DFT results

formula & space group & functional & remark & result \\
\hline
IrCaN & P42/mmc & PET-OMAD-S (machine-learned potential) & doubtful: it relaxed to a cell whose proportions differ from the given one's by over 8% & G_Hill 69.56 GPa; isotropic Young's modulus in the Voigt–Reuss–Hill (VRH) scheme 177.8 GPa; elastic stiffness c11 421.1 GPa; elastic stiffness c12 88.32 GPa; elastic stiffness c13 66.16 GPa; elastic stiffness c33 123.8 GPa \\
ZnScInSSe3 & P1 & PET-OMat-S (machine-learned potential) & - & G_Hill 11.68 GPa; isotropic Young's modulus in the Voigt–Reuss–Hill (VRH) scheme 30.52 GPa; maximum phonon frequency at Γ (simulation cell) 326.4 cm⁻¹; energy of mixing ΔE_mix (reference states: ZnIn2SSe3 and ZnSc2SSe3, both in space group P1) 9.318 meV atom⁻¹; polycrystalline Poisson's ratio ν (Hill average) 0.306; polycrystalline longitudinal sound velocity 3.149 km s⁻¹ \\
Mg4Cd2S5Se & R3m & PET-OMAD-S (machine-learned potential) & - & G_Hill 15.79 GPa; isotropic Young's modulus in the Voigt–Reuss–Hill (VRH) scheme 43.24 GPa; elastic stiffness c11 78.23 GPa; elastic stiffness c12 47.89 GPa; elastic stiffness c13 39.67 GPa; elastic stiffness c33 84.63 GPa \\
Na2CsSb & R-3m & PET-MAD-S 1.6 (machine-learned potential) & - & G_Hill 10.49 GPa; isotropic Young's modulus in the Voigt–Reuss–Hill (VRH) scheme 24.49 GPa; elastic stiffness c11 41.85 GPa; elastic stiffness c12 7.61 GPa; elastic stiffness c13 3.25 GPa; elastic stiffness c33 14.25 GPa \\
Cr8Ta3Hf & P-4m2 & PET-OMat-S (machine-learned potential) & - & G_Hill 84.63 GPa; isotropic Young's modulus in the Voigt–Reuss–Hill (VRH) scheme 226.5 GPa; elastic stiffness c11 351.1 GPa; elastic stiffness c12 164.1 GPa; elastic stiffness c13 183.7 GPa; elastic stiffness c33 331.0 GPa \\
Mo2Ta & P4/mmm & EAM (force field) & - & G_Hill 99.69 GPa; isotropic Young's modulus in the Voigt–Reuss–Hill (VRH) scheme 262.0 GPa; elastic stiffness c11 356.6 GPa; elastic stiffness c12 171.9 GPa; elastic stiffness c13 172.2 GPa; elastic stiffness c33 364.9 GPa \\
ordered Mo0.5W0.5Au5 & C2/m & MACE-MPA-0 (machine-learned potential) & - & G_Hill 32.89 GPa; isotropic Young's modulus in the Voigt–Reuss–Hill (VRH) scheme 91.88 GPa; maximum phonon frequency at Γ (simulation cell) 148.1 cm⁻¹; energy of mixing ΔE_mix (reference states: WAu5 and MoAu5, both in space group Cmmm) -0.672 meV atom⁻¹; polycrystalline Poisson's ratio ν (Hill average) 0.397; polycrystalline longitudinal sound velocity 3.308 km s⁻¹ \\
Mg3K2GeP4 & C222 & PET-OMat-S (machine-learned potential) & - & G_Hill 11.50 GPa; isotropic Young's modulus in the Voigt–Reuss–Hill (VRH) scheme 29.86 GPa; polycrystalline Poisson's ratio ν (Hill average) 0.298; polycrystalline longitudinal sound velocity 4.185 km s⁻¹; transverse elastic wave velocity in the polycrystal 2.243 km s⁻¹; Debye temperature from elastic wave velocities 254.2 K \\
Ga2InPSb2 & Cm & PET-MAD-S 1.6 (machine-learned potential) & - & G_Hill 29.90 GPa; isotropic Young's modulus in the Voigt–Reuss–Hill (VRH) scheme 75.25 GPa; polycrystalline Poisson's ratio ν (Hill average) 0.259; Vickers hardness predicted by an empirical model 4.514 GPa; polycrystalline longitudinal sound velocity 4.155 km s⁻¹; transverse elastic wave velocity in the polycrystal 2.371 km s⁻¹ \\
Ga2Al5As2Sb5 & R3m & GGA-PBEsol & - & G_Hill 31.87 GPa; isotropic Young's modulus in the Voigt–Reuss–Hill (VRH) scheme 80.63 GPa; elastic stiffness c11 104.8 GPa; elastic stiffness c12 35.40 GPa; elastic stiffness c13 30.18 GPa \\
NiZnGa & Amm2 & PET-OMat-S (machine-learned potential) & - & G_Hill 49.70 GPa; isotropic Young's modulus in the Voigt–Reuss–Hill (VRH) scheme 128.1 GPa; polycrystalline Poisson's ratio ν (Hill average) 0.289; polycrystalline longitudinal sound velocity 4.882 km s⁻¹; transverse elastic wave velocity in the polycrystal 2.660 km s⁻¹; Debye temperature from elastic wave velocities 356.1 K \\
ordered LaZnAl2Si0.5Ge0.5 & Amm2 & PET-OMAD-S (machine-learned potential) & - & G_Hill 28.34 GPa; isotropic Young's modulus in the Voigt–Reuss–Hill (VRH) scheme 75.61 GPa; maximum phonon frequency at Γ (simulation cell) 329.7 cm⁻¹; energy of mixing ΔE_mix (reference states: LaZnAl2Si and LaZnAl2Ge, both in space group I4mm) 0.084 meV atom⁻¹; polycrystalline Poisson's ratio ν (Hill average) 0.334; polycrystalline longitudinal sound velocity 4.596 km s⁻¹ \\